Calculated properties

Sc3TlB (space group Pm-3m) by PBEsol + spin-orbit coupling -> total e–ph coupling constant 0.76, relative contribution of the three lowest phonon branches to λ 16 %, superconducting transition temperature 6.4 K, superconducting Tc from anisotropic theory 7.2 K, critical temperature T_c estimated with McMillan's equation 7.2 K, superconducting transition temperature from the Allen–Dynes formula 7.5 K
Ba3Mn2WO9 (space group P-3m1, #164) by r²SCAN+U (remark: has imaginary modes; without LO-TO splitting) -> highest Γ-point phonon frequency 801 1/cm
BiTa7O19 (space group P-6c2, #188) by r²SCAN -> frequency of the highest polar LO mode 992 1/cm
Cs3GeF7 (space group P4/mbm, #127), negative charge carriers (e⁻) by HSE06 + spin-orbit coupling -> Seebeck coefficient at 600 K and a carrier concentration of 1e+18 cm⁻³ -499 μV/K, Seebeck coefficient at 600 K and a carrier concentration of 1e+19 cm⁻³ -303 μV/K, Seebeck coefficient at 600 K and a carrier concentration of 1e+20 cm⁻³ -128 μV/K
SrZn2WN4 (space group I-42m, #121), negative charge carriers (e⁻) by HSE06 + spin-orbit coupling -> maximum PF/τ at 300 K 6.9 ×10¹⁰ W/(m K² s), maximum PF/τ at 600 K 22 ×10¹⁰ W/(m K² s), maximum PF/τ at 900 K 39 ×10¹⁰ W/(m K² s)
half-Heusler TaRuSb by r²SCAN -> frequency of the highest polar LO mode 292 1/cm
LaCoAl4 (space group Pmma, #51), negative charge carriers (e⁻) by r²SCAN + spin-orbit coupling (remark: The undoped crystal's own electrons and holes change the coefficient by 10 μV/K or more up to 10²¹ per cm³ at 300 K, up to 10²¹ at 600 K and up to 10²¹ at 900 K, and the second set's often at heavier doping and lower temperature too. Those values hang on the overlap, and on giving electrons and holes the same relaxation time. HSE06 gives these bands no gap) -> maximum PF/τ at 300 K 6.7 ×10¹⁰ W/(m K² s), maximum PF/τ at 600 K 11 ×10¹⁰ W/(m K² s), maximum PF/τ at 900 K 9.7 ×10¹⁰ W/(m K² s)
S (sulfur) (space group P3_221, #154), negative charge carriers (e⁻) by HSE06 + spin-orbit coupling -> Seebeck coefficient at 900 K and a carrier concentration of 1e+18 cm⁻³ -714 μV/K, Seebeck coefficient at 900 K and a carrier concentration of 1e+19 cm⁻³ -516 μV/K, Seebeck coefficient at 900 K and a carrier concentration of 1e+20 cm⁻³ -319 μV/K, Seebeck coefficient at 900 K and a carrier concentration of 1e+21 cm⁻³ -132 μV/K
Dy2CuGe4O12 (space group P-1, #2) by r²SCAN and HSE06 -> static relative permittivity 8.2
Pd5ZnSe (space group P4/mmm, #123) by r²SCAN -> a-axis plasma energy 2.6 eV, c-axis plasma frequency 3.6 eV
CuInHfS4 (space group Imma, #74), negative charge carriers (e⁻) by r²SCAN + spin-orbit coupling (remark: The undoped crystal's own electrons and holes change the coefficient by 10 μV/K or more up to 10¹⁸ per cm³ at 600 K and up to 10¹⁹ at 900 K, and the second set's often at heavier doping and lower temperature too. Those values hang on the gap, and on giving electrons and holes the same relaxation time. r2SCAN usually makes a gap too narrow. HSE06 gives these bands a gap of 1.29 eV) -> maximum PF/τ at 300 K 3.3 ×10¹⁰ W/(m K² s), maximum PF/τ at 600 K 11 ×10¹⁰ W/(m K² s), maximum PF/τ at 900 K 20 ×10¹⁰ W/(m K² s)
PdCr2O6 (space group Pnnm, #58), at a temperature of 600 K by r²SCAN+U -> frequency at 50% cumulative lattice thermal conductivity for 100 nm grains 120 1/cm, frequency at 90% cumulative lattice thermal conductivity for 100 nm grains 281 1/cm